Q: What does r2SCAN+rVV10 give for a surface Ru atom (bonded to 2 H and 9 Ru, and to O of the adsorbate; level with the adsorbate-free surface's top heavy atom) beside intact adsorbed SO2 on Ru(0001)-(1×1)-H with H in all fcc hollows (surface coverage 0.99 nm⁻²) (remark: a bond of the surface opens)?
A: The d_Ru-H is 1.96 angstrom, the min. Ru-Ru bond distance is 2.61 angstrom, the maximum bond distance r_max(Ru–Ru) is 2.74 angstrom and the Ru–O(ads) bond length is 2.24 angstrom.